First-principles data

formula  symmetry  system  functional  electron band mass [m₀]
Mg3GeO4  Cm  -  GLLB-SC  0.56
SnSiO4  Cmmm  +2% biaxial strain in the (001) plane  DFT (PBEsol)  0.26